Calculated properties

1. shorted SrRuO<sub>3</sub>(001)/BaTiO<sub>3</sub>(001)/SrRuO<sub>3</sub>(001) MFM stack (tetragonal P4mm ferroelectric, RuO<sub>2</sub> electrode termination), 17 cation planes thick, ending in BaO, cubic perovskite SrRuO3 strained to fit the film, abrupt single-domain model, with Sr in place of all the outermost cations at its top interface, polarized toward the top interface, planes counted from the interface that the polarization points away from: r2SCAN+rVV10 (remark: not checked against measurements) mean cation Bader charge q<sub>Bader</sub> in cation plane 1 1.57 e, mean cation Bader charge q<sub>Bader</sub> in cation plane 2 2.29 e, mean cation Bader charge q<sub>Bader</sub> in cation plane 3 1.56 e, mean cation Bader charge q<sub>Bader</sub> in cation plane 4 2.30 e, mean cation Bader charge q<sub>Bader</sub> in cation plane 5 1.56 e, mean cation Bader charge q<sub>Bader</sub> in cation plane 6 2.30 e
2. tetragonal P4mm BaTiO<sub>3</sub>(001) slab between two Ir-terminated IrAl(001) contacts held at the same potential, film: 17 cation layers, termination: TiO<sub>2</sub>, electrodes: IrAl (CsCl prototype) strained to the film, model: abrupt single-domain, layer order: interface to interface in the direction of P: r2SCAN+rVV10 (remark: not checked against measurements; the electrode is strained by up to 6.2%) mean cation Bader charge q<sub>Bader</sub> in cation plane 1 2.16 e, mean cation Bader charge q<sub>Bader</sub> in cation plane 2 1.57 e, mean cation Bader charge q<sub>Bader</sub> in cation plane 3 2.29 e, mean cation Bader charge q<sub>Bader</sub> in cation plane 4 1.56 e, mean cation Bader charge q<sub>Bader</sub> in cation plane 5 2.30 e, mean cation Bader charge q<sub>Bader</sub> in cation plane 6 1.56 e
3. MFM capacitor at V = 0 (film: Pca21 Hf<sub>0.5</sub>Zr<sub>0.5</sub>O<sub>2</sub> (111), both electrodes: Ru (0001)), 6 cation planes thick, ordered alloy, hcp Ru strained to fit the film, abrupt single-domain model, polarization counted from cubic fluorite, with Y in place of all the outermost cations and 1/2 O removed for each outermost cation at its top interface, polarized away from the top interface, planes counted from the interface that the polarization points away from: r2SCAN+rVV10 (remark: not checked against measurements) mean cation Bader charge q<sub>Bader</sub> in cation plane 1 2.12 e, mean cation Bader charge q<sub>Bader</sub> in cation plane 2 2.67 e, mean cation Bader charge q<sub>Bader</sub> in cation plane 3 2.67 e, mean cation Bader charge q<sub>Bader</sub> in cation plane 4 2.67 e, mean cation Bader charge q<sub>Bader</sub> in cation plane 5 2.67 e, mean cation Bader charge q<sub>Bader</sub> in cation plane 6 2.53 e
4. TaN/Al<sub>0.75</sub>Y<sub>0.25</sub>N/TaN stack in short circuit ((0001)-oriented wurtzite film, Ta-terminated (111) electrodes), 8 cation layers thick, ordered alloy with zigzag minority-cation chains, rocksalt TaN strained to match the film, abrupt interfaces, single domain, layers numbered from the interface the polarization points away from: r2SCAN+rVV10 (remark: not checked against measurements; the electrode is strained by up to 7.8%; an electrode reconstructed) mean cation Bader charge q<sub>Bader</sub> in cation plane 1 2.27 e, mean cation Bader charge q<sub>Bader</sub> in cation plane 2 2.28 e, mean cation Bader charge q<sub>Bader</sub> in cation plane 3 2.28 e, mean cation Bader charge q<sub>Bader</sub> in cation plane 4 2.28 e, mean cation Bader charge q<sub>Bader</sub> in cation plane 5 2.28 e, mean cation Bader charge q<sub>Bader</sub> in cation plane 6 2.28 e